First-principles data

* Ru2Co2CuAl3 (P2/m): WC DOS within ~0.2 eV of E_F 0.950 states/eV per atom
* intermetallic SmLaRh₂Pt₂ (Imm2), ε_biax = +3% in the (001) plane, all other strains zero: GGA-PBEsol DOS within ~0.2 eV of E_F 2.154 states/eV per atom, spin polarization near the Fermi level 74.30 %, max. atomic spin moment m_s 5.411 Bohr magnetons, strain energy E_s 32.39 meV per atom, half-trace of the in-plane stress tensor (compression negative) 8.789 GPa
* palladium platinum nickel silicide (PdPt₂NiSi₄) (Pm): LDA DOS within ~0.2 eV of E_F 0.296 states/eV per atom
* PdO (F-43m): TPSS DOS within ~0.2 eV of E_F 1.642 states/eV per atom, mean Fermi velocity ⟨v_F⟩ 2.979 10⁵ m/s